Computed values

With PBEsol, we obtain for ordered Si1.5Ge0.5C [Pmm2] a lattice constant a of 3.088 Å, a lattice constant b of 10.58 Å and a lattice constant c of 4.804 Å.
Calculations on Sr4Pd8As4BiSbP2 [I4mm] with PBE yield a volume of 21.1 Å³/atom.
With PBE, we obtain for Co4HfZrSi2Ge2 [Amm2] a density of states within about 0.4 eV of the Fermi level of 0.680 states/eV per atom and an energy of mixing from Co4HfZrSi4 and Co4HfZrGe4 in the Cmmm structure of 2.279 meV/atom.
With LDA, we obtain for the (11-20) surface of Cs4RhCuC4 [P-3m1] (11.2 Å film) an electron affinity of 0.90 eV.